Task: estimate the r²SCAN result for the (100) YPdBC surface (space group P4/nmm, tetragonal) (11.1-Å-thick slab).
Answer: workfunction 3.60 eV

Task: estimate the vdW-DF2 result for the (110) Rb2Co2NiS4 surface (space group Fmmm, orthorhombic) (7.3-Å-thick slab).
Answer: workfunction 4.11 eV